DFT results

A neutral Ge atom on Si's site in hydrogen-covered silicon (111) surface (1.15 nm² simulation cell) was studied in rev-vdW-DF2//r2SCAN+rVV10 (remark: r2SCAN+rVV10 missed its lab check), where its segregation energy from the eighth atomic layer to the top atomic layer (negative if favourable) equals 0.11 eV, its segregation energy from the eighth atomic layer to the second atomic layer (negative if favourable) equals 0.00 eV, its segregation energy from the eighth atomic layer to the third atomic layer (negative if favourable) equals 0.00 eV and its segregation energy from the eighth atomic layer to the fourth atomic layer (negative if favourable) equals 0.00 eV.
A neutral As atom on Ge's site in hydrogen-covered germanium (111) surface (1.25 nm² simulation cell) was studied in r2SCAN+rVV10 (remark: this method missed its lab check), where its segregation energy from the eighth atomic layer to the top atomic layer (negative if favourable) equals 0.13 eV, its segregation energy from the eighth atomic layer to the second atomic layer (negative if favourable) equals 0.07 eV, its segregation energy from the eighth atomic layer to the third atomic layer (negative if favourable) equals 0.05 eV, its segregation energy from the eighth atomic layer to the fourth atomic layer (negative if favourable) equals 0.03 eV and its segregation energy from the eighth atomic layer to the top atomic layer, with that site's H gone to the gas as ½ H2 (negative if favourable) equals -1.03 eV.
A neutral Ga atom on Si's site in H-covered Si(111) (1.15 nm² cell) was studied in r2SCAN+rVV10 (remark: this method missed its lab check), where its segregation energy from the eighth atomic layer to the top atomic layer (negative if favourable) equals 0.26 eV, its segregation energy from the eighth atomic layer to the second atomic layer (negative if favourable) equals 0.12 eV, its segregation energy from the eighth atomic layer to the third atomic layer (negative if favourable) equals -0.01 eV, its segregation energy from the eighth atomic layer to the fourth atomic layer (negative if favourable) equals 0.01 eV and its segregation energy from the eighth atomic layer to the top atomic layer, with that site's H gone to the gas as ½ H2 (negative if favourable) equals 0.05 eV.
A neutral Sn atom on Ge's site in hydrogen-covered germanium (111) surface (1.25 nm² simulation cell) was studied in r2SCAN+rVV10 (remark: this method missed its lab check), where its segregation energy from the eighth atomic layer to the top atomic layer (negative if favourable) equals 0.08 eV, its segregation energy from the eighth atomic layer to the second atomic layer (negative if favourable) equals -0.03 eV, its segregation energy from the eighth atomic layer to the third atomic layer (negative if favourable) equals -0.04 eV and its segregation energy from the eighth atomic layer to the fourth atomic layer (negative if favourable) equals -0.01 eV.
Within r2SCAN+rVV10, a neutral Bi atom on As's site in bare c(4×4)β-reconstructed GaAs(001) surface (1.28 nm² simulation cell) (remark: this method missed its lab check) is found to have a segregation energy from the eighth atomic layer to the top atomic layer (negative if favourable) of -1.5 eV, a segregation energy from the eighth atomic layer to the second atomic layer (a fourfold site next to two anions) (negative if favourable) of -0.65 eV, a segregation energy from the eighth atomic layer to the second atomic layer (a threefold site next to one anion) (negative if favourable) of -1.03 eV, a segregation energy from the eighth atomic layer to the fourth atomic layer (negative if favourable) of -0.28 eV and a segregation energy from the eighth atomic layer to the sixth atomic layer (negative if favourable) of 0.04 eV.
A neutral C atom on Ge's site in hydrogen-covered germanium (111) surface (1.25 nm² simulation cell) was studied in rev-vdW-DF2//r2SCAN+rVV10 (remark: r2SCAN+rVV10 missed its lab check), where its segregation energy from the eighth atomic layer to the top atomic layer (negative if favourable) equals -1.2 eV, its segregation energy from the eighth atomic layer to the second atomic layer (negative if favourable) equals -0.51 eV, its segregation energy from the eighth atomic layer to the third atomic layer (negative if favourable) equals -0.26 eV and its segregation energy from the eighth atomic layer to the fourth atomic layer (negative if favourable) equals -0.05 eV.
A neutral C atom on As's site in bare c(4×4)β-reconstructed GaAs(001) surface (1.28 nm² simulation cell) was studied in rev-vdW-DF2//r2SCAN+rVV10 (remark: r2SCAN+rVV10 missed its lab check; may include the trapping of the dopant's carrier), where its segregation energy from the eighth atomic layer to the top atomic layer (negative if favourable) equals 0.44 eV, its segregation energy from the eighth atomic layer to the second atomic layer (a fourfold site next to two anions) (negative if favourable) equals 0.12 eV, its segregation energy from the eighth atomic layer to the second atomic layer (a threefold site next to one anion) (negative if favourable) equals 0.29 eV, its segregation energy from the eighth atomic layer to the fourth atomic layer (negative if favourable) equals -0.34 eV and its segregation energy from the eighth atomic layer to the sixth atomic layer (negative if favourable) equals 0.06 eV.
Within r2SCAN+rVV10, a neutral C atom on Si's site in hydrogen-covered silicon (111) surface (1.15 nm² simulation cell) (remark: this method missed its lab check) is found to have a segregation energy from the eighth atomic layer to the top atomic layer (negative if favourable) of -0.89 eV, a segregation energy from the eighth atomic layer to the second atomic layer (negative if favourable) of -0.65 eV, a segregation energy from the eighth atomic layer to the third atomic layer (negative if favourable) of -0.27 eV and a segregation energy from the eighth atomic layer to the fourth atomic layer (negative if favourable) of -0.08 eV.